We ran r2SCAN+rVV10 with HSE06 band edges on Pnma Li3PO4(100) on Pna21 ZnSiN2(100) and found that its VBM of the film relative to the substrate is -3.08 eV and its CBM of the film relative to the substrate is 0.00198 eV. When Br in Al at 850 K is calculated with r2SCAN, the GB segregation free energy is -1.58 eV, the most negative segregation energy is -1.93 eV and the solute-induced volume change ΔV per solute atom is 12.8 Å^3. We ran r2SCAN+rVV10 on I4/mmm MoSi2(001) on P-3m1 Ta2C(0001) and found that its work of separation per unit area is 4.93 J/m², its minimum distance across the interface d_min is 2.41 Å and its work function of the film minus that of the substrate is -0.455 eV. When amorphous Al0.9Zr0.1O0.94N0.4 on 4H-SiC is calculated with r2SCAN (remark: a learned potential made the glass), the gate dielectric density is 3.29 g/cm³ and the insulator ε_∞ is 3.46. When the TiAl/AlP(001) contact is calculated with r2SCAN, the γ_int is 0.587 J/m². We ran r2SCAN on the (001) surface plane of CuInTiTe3 (P2_1/m) and found that its surface energy γ is 0.22 J/m². When F-43m CdS(110) on F-43m ZnTe(110) is calculated with r2SCAN+rVV10, the work of separation per unit area is 1.03 J/m², the minimum distance across the interface d_min is 2.33 Å and the interface dipole Δ is 0.0376 eV. When TiN(100)/La2SiO5(010) is calculated with r2SCAN+rVV10, the minimum distance across the interface d_min is 2.00 Å and the interface dipole Δ is 0.911 eV.